DFT results

When Sr8InBi5 (I-4) is calculated with r2SCAN+rVV10, the occupation n_6p per Bi atom is 4.8 and the centre of gravity of the occupied Bi 6p states with respect to the Fermi energy is -1.31 eV.
When YRuPdGe<sub>2</sub> (I-4m2) is calculated with r²SCAN, the unscreened Drude ħω_p is 3.97 eV, the minimum unscreened ħω_p over polarizations is 3.37 eV, the position of the lowest plasmon resonance is 15.22 eV, the plasmonic FOM (−Re ε/Im ε) at 633 nm is 0.42, the absorptance averaged over the solar spectrum in the opaque limit is 45 % and the T<sub>lum</sub> (film thickness 10 nm) is 36 %.
When AuRhSe<sub>4</sub> (C2/m) is calculated with HSE06, the theoretical energy gap is 0.00 eV.
We ran r²SCAN on Sc<sub>4</sub>IrPt<sub>2</sub> (R-3m) and found that its reflectivity at 450 nm is 36 %, its reflectivity at 550 nm is 52 %, its reflectivity at 633 nm is 55 % and its reflectivity at 650 nm is 55 %.
When MgV<sub>3</sub>Ru<sub>4</sub> (P4/mmm) is calculated with r²SCAN, the shear modulus is 111 GPa, the Young's modulus (Y) is 280 GPa, the ν is 0.26, the density ρ is 8.77 g/cc, the bulk modulus is 196 GPa and the universal anisotropy index A^U is 0.04.
When Mg<sub>2</sub>AgAuGa (P2<sub>1</sub>/m) is calculated with r²SCAN, the interband ε<sub>2</sub> at 0.5 eV is 110, the interband ε<sub>2</sub> at 0.75 eV is 67, the interband ε<sub>2</sub> at 1 eV is 48, the interband ε<sub>2</sub> at 1.25 eV is 33, the interband ε<sub>2</sub> at 1.5 eV is 25 and the interband ε<sub>2</sub> at 2 eV is 15.
When CoPtGe<sub>4</sub> (R-3m) is calculated with r²SCAN, the mean interband ε″ (800–2500 nm) is 37.
We ran r2SCAN+U on Rb2NaCrO4 (P21) and found that its hole mass 10° off the bc-plane normal is 13 m_e, its m<sub>h</sub>* (10° from c) is 24 m_e and its hole mass along the b-axis is 36 m_e.